Calculated properties

α-Al2O3 in R-3c, #167, (Ga_Al–Zr_Al) defect complex, charge 0, spin 1/2, about C1 symmetry, nucleus: O with 3 Al at 1.80 to 1.96 Å and 1 Zr at 2.07 Å, 2.07 Å from the atom with the most spin by PBEsol on HSE06 geometries (remark: this charge is never the stable one) -> isotropic ¹⁷O hyperfine coupling a 1.69 MHz, axial ¹⁷O hyperfine coupling b (A∥ = a + 2b) -6.39 MHz, quadrupole coupling eQVzz/h of ¹⁷O 2.21 MHz, net spin on the atom (in its Voronoi cell) 0.070 electrons
m-HfO2, (C_O–Sn_Hf) defect complex, charge -1, spin 1/2, on the O site with 4 Hf at a mean 2.20 Å, about C1 symmetry, nucleus: O with 3 Hf at 2.08 to 2.26 Å and 1 Sn at 2.34 Å, 2.71 Å from the atom with the most spin by DD-PBE0 on HSE06 geometries (remark: this charge is never the stable one) -> isotropic ¹⁷O hyperfine coupling a -13.9 MHz, axial ¹⁷O hyperfine coupling b (A∥ = a + 2b) -4.13 MHz, quadrupole coupling eQVzz/h of ¹⁷O -1.13 MHz, net spin on the atom (in its Voronoi cell) 0.026 electrons